formula  system  functional  remark  result
Si  Sn_Si–C_i center, charge state -1, Cs symmetry  HSE06 at r²SCAN's lattice  the defect has a further local mode, which wasn't calculated  average C–Si bond length (3 bonds of the defect C, 64-site supercell, single k-point) 1.773 Å
beta-Si3N4  Bi_Si defect, charge 0, spin 1/2, about Cs symmetry, nucleus: Si with 4 N at 1.71 to 1.73 Å, 4.22 Å from the atom with the most spin, mean of 2 alike  r²SCAN on HSE06 geometries  this charge is never the stable one  N↑ − N↓ in the atom's Voronoi cell 0.002 electrons